Simulation summary

P (phosphorus) (space group No. 64), (001) slab, black-phosphorus-type structure, axes a < c < b, 17.9 Å slab, with a stepped cut in a cell of 3.30 × 10.68 Å, for the P atom 0.92 Å below the outermost atom / r2SCAN+rVV10 / Bader charge 0.01 e / shortest P-P distance 2.235 Å